Calculated properties

| formula | method | remark | result |
|---|---|---|---|
| amorphous Ge18Te72Se10 | r2SCAN+rVV10 | a learned potential made the glass | harmonic heat capacity at 100 K 0.177 J/(g K); harmonic heat capacity at 150 K 0.198 J/(g K); harmonic heat capacity at 200 K 0.207 J/(g K); harmonic heat capacity at 250 K 0.212 J/(g K); harmonic heat capacity at room temperature 0.215 J/(g K); harmonic heat capacity at 400 K 0.217 J/(g K) |
| melt-quenched amorphous Si$_{0.5}$Ca$_{0.27}$B$_{0.14}$Y$_{0.09}$O$_{0.824}$N$_{0.527}$ | r2SCAN+rVV10 | a learned potential made the glass | harmonic heat capacity at 500 K 0.864 J/(g K); harmonic heat capacity at 600 K 0.914 J/(g K) |
| melt-quenched amorphous 39.4B$_2$O$_3$·33.3SiO$_2$·12.1Al$_2$O$_3$·15.2ZnO | r2SCAN+rVV10 | a learned potential made the glass | harmonic heat capacity at 100 K 0.291 J/(g K); harmonic heat capacity at 150 K 0.437 J/(g K); harmonic heat capacity at 200 K 0.563 J/(g K); harmonic heat capacity at 250 K 0.671 J/(g K); harmonic heat capacity at room temperature 0.764 J/(g K); harmonic heat capacity at 400 K 0.909 J/(g K) |
| melt-quenched amorphous 72La$_2$O$_3$·28Al$_2$O$_3$ | r2SCAN+rVV10 | a learned potential made the glass | harmonic heat capacity at 500 K 0.432 J/(g K); harmonic heat capacity at 600 K 0.443 J/(g K) |